Au<sub>6</sub>GeBi<sub>2</sub> in P-3m1 by HSE03 => computed E<sub>gap</sub> 0.00 eV
Pd4AgO8 in C2/m, (110) surface, 5.2 Å film by HSE06 => computed E<sub>gap</sub> 0.00 eV
ZrNH in P4/nmm by HSE06 => computed E<sub>gap</sub> 0.86 eV
(10-10)-oriented ScPdP surface in P-62m, 11.3 Å thin film by r2SCAN => computed E<sub>gap</sub> 0.00 eV
HfTiC2 in Pmmn, (100) surface, 9.5 Å film by HSE06 => computed E<sub>gap</sub> 0.00 eV
Ti<sub>3</sub>NbAl<sub>12</sub> in Im-3m by N12-SX => computed E<sub>gap</sub> 0.00 eV
(101)-oriented La<sub>5</sub>Zn<sub>4</sub>Al surface in P4/mmm, 10.9 Å thin film by HSE12 => computed E<sub>gap</sub> 0.00 eV
Pd<sub>6</sub>Zn<sub>2</sub>B, (111) surface slab, about 9 Å thick, orientation given in the ordered crystal's axes, with platinum in place of the outermost palladium by HSE12s => computed E<sub>gap</sub> 0.00 eV
Ga5N2P3 in Imm2, (100) surface, 7.1 Å film by HSE06 => computed E<sub>gap</sub> 2.33 eV
Ti2GaN in R3m, (11-20) surface, 8.9 Å film by LDA => computed E<sub>gap</sub> 0.00 eV
TaSe<sub>4</sub> in P4/mcc by HSE06 => computed E<sub>gap</sub> 0.00 eV
MoRh<sub>3</sub>Zn<sub>2</sub> in P4/mmm by HSEsol => computed E<sub>gap</sub> 0.00 eV